Task: estimate the r2SCAN+rVV10 with HSE06 band edges result for a bilayer with MoSTe on top of MoTe2.
Answer: CBO (MoSTe relative to MoTe2) 0.413 eV

Q: What does r2SCAN+rVV10 with HSE06 band edges give for a bilayer with GeBi2Te4 on top of In2Se3-tet?
A: The CBO (GeBi2Te4 relative to In2Se3-tet) is -0.712 eV.

Task: estimate the r2SCAN+rVV10 with HSE06 band edges result for HfS3 on WSeTe (remark: unreliable, as it has next to no gap).
Answer: CBO (HfS3 relative to WSeTe) -1.40 eV

Q: What does r2SCAN+rVV10 with HSE06 band edges give for a bilayer with AlOCl on top of PdS2?
A: The CBO (AlOCl relative to PdS2) is 2.58 eV.

Task: estimate the r2SCAN+rVV10 with HSE06 band edges result for MgI2 on MoSSe.
Answer: CBO (MgI2 relative to MoSSe) 1.13 eV

Q: What does r2SCAN+rVV10 with HSE06 band edges give for a bilayer with PtS2 on top of ZrNCl?
A: The CBO (PtS2 relative to ZrNCl) is 0.249 eV.

Q: What does r2SCAN+rVV10 with HSE06 band edges give for WSeS on Mo0.5W0.5S2?
A: The CBO (WSeS relative to Mo0.5W0.5S2) is -0.00277 eV.

Task: estimate the r2SCAN+rVV10 with HSE06 band edges result for PdSe2 on HfNBr.
Answer: CBO (PdSe2 relative to HfNBr) 0.330 eV

Q: What does r2SCAN+rVV10 with HSE06 band edges give for SrFI on SnS2?
A: The CBO (SrFI relative to SnS2) is 3.14 eV.

Task: estimate the r2SCAN+rVV10 with HSE06 band edges result for a bilayer with SnO on top of SnS2.
Answer: CBO (SnO relative to SnS2) 2.71 eV

Task: estimate the r2SCAN+rVV10 with HSE06 band edges result for a bilayer with LaOBr on top of WSi2N4.
Answer: CBO (LaOBr relative to WSi2N4) 0.568 eV

Q: What does r2SCAN+rVV10 with HSE06 band edges give for a bilayer with BiOBr on top of PtTeS?
A: The CBO (BiOBr relative to PtTeS) is 0.425 eV.

Task: estimate the r2SCAN+rVV10 with HSE06 band edges result for MoSe2 on In2Se3-oct.
Answer: CBO (MoSe2 relative to In2Se3-oct) 1.41 eV

Task: estimate the r2SCAN+rVV10 with HSE06 band edges result for a bilayer with WSSe on top of WSi2N4.
Answer: CBO (WSSe relative to WSi2N4) -0.328 eV

Task: estimate the r2SCAN+rVV10 with HSE06 band edges result for a bilayer with WSTe on top of InSe.
Answer: CBO (WSTe relative to InSe) 1.02 eV

Task: estimate the r2SCAN+rVV10 with HSE06 band edges result for a bilayer with GaSe on top of MoxW1−xSe2 (x = 0.75).
Answer: CBO (GaSe relative to Mo0.75W0.25Se2) 0.371 eV

Q: What does r2SCAN+rVV10 with HSE06 band edges give for a bilayer with InOBr on top of WS2?
A: The CBO (InOBr relative to WS2) is -0.467 eV.

Q: What does r2SCAN+rVV10 with HSE06 band edges give for a bilayer with antimonene on top of In2Se3-up (remark: unreliable, as it has next to no gap)?
A: The CBO (antimonene relative to In2Se3-up) is 1.39 eV.

Q: What does r2SCAN+rVV10 with HSE06 band edges give for a bilayer with SnSb2Te4 on top of MoSe2?
A: The CBO (SnSb2Te4 relative to MoSe2) is -0.609 eV.

Q: What does r2SCAN+rVV10 with HSE06 band edges give for LaOBr on Bi2Se3?
A: The CBO (LaOBr relative to Bi2Se3) is 3.02 eV.

Q: What does r2SCAN+rVV10 with HSE06 band edges give for a bilayer with BiITe on top of WSe2?
A: The CBO (BiITe relative to WSe2) is -1.08 eV.

Q: What does r2SCAN+rVV10 with HSE06 band edges give for Ca(OH)2 on PdSe2?
A: The CBO (Ca(OH)2 relative to PdSe2) is 2.65 eV.

Q: What does r2SCAN+rVV10 with HSE06 band edges give for a bilayer with MoSSe on top of Bi2Te3?
A: The CBO (MoSSe relative to Bi2Te3) is 1.36 eV.

Task: estimate the r2SCAN+rVV10 with HSE06 band edges result for a bilayer with Sb2Te2Se on top of In2Se3-tet.
Answer: CBO (Sb2Te2Se relative to In2Se3-tet) -0.547 eV